We ran DFT-r2SCAN on Y₂BeAlBO₇ (P2₁) and found that its volume is 10.5 Å³/atom.